Calculated properties

Within DFT-r2SCAN, the (101) surface of PdS in P42/mmc (9.1 Å film) is found to have an IP of 5.70 eV.
CsCo$_2$P$_2$ in I4/mmm, tetragonal was studied in OFR2 (remark: doubtful: it includes the strain energy of another functional's geometry), where its formation energy per atom equals -0.64 eV per atom.
Rh$_2$In$_3$ in P$\bar{3}$m1, trigonal was studied in DFT-HSE06 (remark: doubtful: it includes the strain energy of another functional's geometry), where its formation energy per atom equals -0.55 eV per atom.
A (110) film of FeSi (about 14 Å thick, with Ru for the outermost Fe) was studied in DFT-r2SCAN, where its WF equals 4.91 eV.
Within WC, Pb$_\text{Li}$ in LiCa$_2$NTe in P4/mmm, tetragonal (substitution level 1/6) (remark: doubtful: it includes the strain energy of another functional's geometry) is found to have a substitution energy E$_{sub}$ of 2.53 eV.
W$_\text{Ta}$ (next to 6 N) in Ta$_2$Nb$_4$CN$_5$ in Pmm2, orthorhombic (substitution level 1/8) was studied in r2SCAN+SOC (remark: doubtful: it includes the strain energy of another functional's geometry), where its substitution energy E$_{sub}$ equals 1.45 eV.
Mn$_2$Co$_3$Si (010) in Cmmm, orthorhombic (film thickness 6.0 Å) was studied in DFT-HSE06 (remark: doubtful), where its WF equals 4.49 eV.
The (101) surface of SrNi4In2 in I4/mcm (13.8 Å film) was studied in DFT-HSE06 (remark: doubtful: it includes the strain energy of another functional's geometry), where its E$_{surf}$ equals 1.08 J m⁻².
YScAgCu in P4mm, tetragonal was studied in vdW-DF-cx (remark: doubtful: it includes the strain energy of another functional's geometry), where its formation energy per atom equals -0.28 eV per atom.
MnFeAlB$_2$ in C2/m, monoclinic was studied in MVS, where its total magnetic moment per atom equals 0.73 Bohr magnetons per atom.
In substituting for Al (site 2 of 2) in Ga3AlSe4 in P3m1 (12.5% In) was studied in HSE06+D3, where its computed largest energy gap near the Fermi level equals 1.905 eV and its computed gap between the highest occupied and lowest unoccupied levels equals 1.905 eV.
NbMo$_2$SSe$_5$ in Cm, monoclinic was studied in DFT (LDA), where its computed bandgap equals 0.00 eV.
Sr$_\text{Ba}$ (9-fold site) in Ba$_5$Al$_5$P in P$\bar{6}$m2, hexagonal (substitution level 1/15) was studied in DFT-PBEsol, where its density of states within about 0.4 eV of the Fermi energy equals 0.414 states/eV per atom.
MgScS$_2$ (11$\bar{2}$0) in R$\bar{3}$m, rhombohedral (film thickness 3.6 Å) was studied in mBEEF (remark: doubtful: it includes the strain energy of another functional's geometry), where its E$_{surf}$ equals 0.82 J m⁻².
Within vdW-DF-cx, L1₂-ordered Pd$_3$Ag (111) (film thickness 4.5 Å) (remark: doubtful: it includes the strain energy of another functional's geometry) is found to have an E$_{surf}$ of 1.74 J m⁻².
SrSnO$_3$ in Cmcm, orthorhombic was studied in PBEsol+D3(BJ), where its computed largest energy gap near the Fermi level equals 2.402 eV and its computed gap between the highest occupied and lowest unoccupied levels equals 2.402 eV. In experiments on SrSnO3 (Pnma), the band gap is 4.16 eV.
The (10-10) surface of MgCu3Zn2 in P63/mmc (7.2 Å film) was studied in r2SCAN+D4, where its WF equals 4.45 eV.
Ti$_\text{V}$ in MgVO$_3$ in Cmcm, orthorhombic (substitution level 1/6) was studied in DFT-PBEsol, where its net spin magnetization integrated over the cell equals 5 μ_B and its maximum local spin moment equals 0.753 μ_B.
Within DFT-r2SCAN, the (110) surface of Y8Al in I4/mmm (22.1 Å film) is found to have a WF of 3.04 eV.
Within r2SCAN-L, Se$_\text{Sb}$ in CaCuSb in P6$_3$/mmc, hexagonal (substitution level 1/8) is found to have a density of states within about 0.4 eV of the Fermi energy of 0.352 states/eV per atom.
Neutral O$_\text{i}$ in In$_6$NP$_5$ in P3m1, trigonal (36 atoms/cell) was studied in DFT-r2SCAN, where its maximum atomic displacement in the host lattice equals 0.634 angstrom.
Sr$_5$N$_2$Se$_2$ (100) in C2/m, monoclinic (film thickness 11.5 Å) was studied in DFT-HSE06, where its electron affinity χ equals 2.14 eV.
Within DFT-r2SCAN, CaHgO$_2$ (11$\bar{2}$0) in P6$_3$/mmc, hexagonal (film thickness 3.6 Å) is found to have an average nearest-neighbour interatomic distance of 2.011 angstrom, a vertical distance between the film's topmost and bottommost nuclei of 1.954 angstrom and a minimum interatomic distance of 1.946 angstrom.
Within DFT-PBEsol, P$_\text{C}$ (next to 3 Si and 1 W) in WSi$_5$C$_6$ in P2, monoclinic (substitution level 1/12) is found to have a substitution energy E$_{sub}$ of 0.73 eV.